Simulation summary

Compound, Space group, Case, Functional, Largest on-site spin moment [μ_B]
Mg2CuAs2O8, P-1, -, r2SCAN+D3(BJ)-ATM, 0.701
hexagonal HoH3O3, -, -, HSE03, 3.942
MgVO3 (magnesium vanadium oxide), Cmcm, -, PBEsol+U, 1.038
RbCrI3 (rubidium chromium iodide), C2/m, "(100) face, 6.8 Å film", HSE12, 3.840